Computed values

When the reaction [C6H5O]* + HfCl4 → Cl* + [C6H5O]HfCl3 at a full inhibitor layer of phenol (bound by phenol → C6H5O* + H*; 1.7 per nm²) on a-Si3N4 with 4.3 NH2/nm² and 4.3 NH/nm² (10 Pa gas pressure, 1.16 nm² cell) is calculated with transition-state theory on ωB97M-V//r2SCAN+rVV10 (remark: not checked against measurements; its edge-sharing tetrahedra may be unusually reactive; one patch of a glass that a learned potential made; the slab has a lower form; with estimated vibrations), the log10 of net reaction events per site per second at 150 °C, disregarding competing reactions is -12.3, the log10 of net reaction events per site per second at 250 °C, disregarding competing reactions is -7.4 and the log10 of net reaction events per site per second at 350 °C, disregarding competing reactions is -4.1.
We ran optB88-vdW//r2SCAN+rVV10 on the reaction Mo(cht)(CO)2* + H2 → Mo(cht)(CO)(H2)* + CO on Cu2O(100) with 5.6 bridging OH per nm² (a model of copper's native oxide), carrying the product of Mo(cht)(CO)3 → Mo(cht)(CO)2* + CO (simulation cell cross-section 1.43 nm²) (remark: not checked against measurements) and found that its reaction energy from the separated reactants to the adsorbed products is 1.11 eV, its overall reaction energy, separated reactants to separated products is 1.53 eV and its ΔE_des (gaseous product) is 0.42 eV.